Within DFT-r2SCAN, Pt4Si3Ge in Pm is found to have a mean nearest-neighbour (NN) distance of silicon for a coordination number of 8 of 2.626 Å and a mean nearest-neighbour (NN) distance of germanium for a coordination number of 8 of 2.666 Å.